{"formula": "Sc3MgO", "sg": "Cm", "xc": "DFT (r2SCAN)", "electronic density of states at the Fermi level N(EF) [per eV per atom]": 0.63}